First-principles data

HISS gives missing O atom with 2 H atoms added, near the boundary of amorphous HfO2 on amorphous SiO2 (in the amorphous HfO2, 2.7 Å away from interface 1) (remark: one site in one model; a metastable level in HSE06; the glass itself may hold the carrier; the same calculation in HSE06 missed its lab check) a Fermi level above the amorphous HfO2 VBM at which charge states 0 and -1 have equal formation energy of 5.79 eV.